Within DFT-PBEsol, In<sub>2</sub>TlP<sub>3</sub> [P3m1, #156] (uniaxially strained by +3% along [1-100]) (remark: without LO-TO splitting) is found to have a highest zone-center phonon of 318 cm-1.
Within PET-OMAD-S (machine-learned potential), AlCuCs<sub>2</sub>Br<sub>6</sub> [Fm-3m, #225] is found to have an elastic constant C11 of 17.30 GPa, an elastic constant C12 of 42.41 GPa and an elastic constant C44 of 19.59 GPa.
Within PET-OMAD-S (machine-learned potential), ordered Sn<sub>0.3</sub>Si<sub>0.7</sub> [I-4m2, #119] is found to have a bulk modulus of 69 GPa.
Within DFT-PBE, Ti4CrAs [P4/mcc] is found to have a lattice constant a of 6.045 Å and a lattice constant c of 5.340 Å.
alpha-Bi<sub>2</sub>SeO<sub>5</sub> [Aem2, #39] (+1.5% axial strain along [001] at fixed cross-section) was studied in PBE+D3(BJ), where its mean distance to the nearest neighbour equals 1.959 Å, its shortest distance from Se to its first shell of neighbours equals 1.718 Å and its longest distance from Se to its first shell of neighbours equals 1.756 Å.
PbCdF4 [P4/mmm] (-1.5% uniaxial strain along [110]) was studied in DFT-PBE, where its energy relative to the unstrained cell equals 1.261 meV/atom and its uniaxial stress, positive in tension equals -1.432 GPa.
Within DFT (r2SCAN), ordered W<sub>0.25</sub>Mo<sub>0.75</sub>N [P2/m, #10] (biaxial ε<sub>∥</sub> = +2.4%, (010) plane) is found to have a density of states within about 0.2 eV of the Fermi level of 0.488 states/eV per atom, an energy relative to the unstrained cell of 26.97 meV/atom and a mean in-plane stress, positive in tension of 17.41 GPa.
LaYO<sub>3</sub> (lanthanum yttrium oxide) [P3m1, #156] (biaxial ε<sub>∥</sub> = +1.5%, (10-10) plane) was studied in MACE-MPA-0+D3(BJ) (machine-learned potential), where its volume equals 15.1 Å³/atom.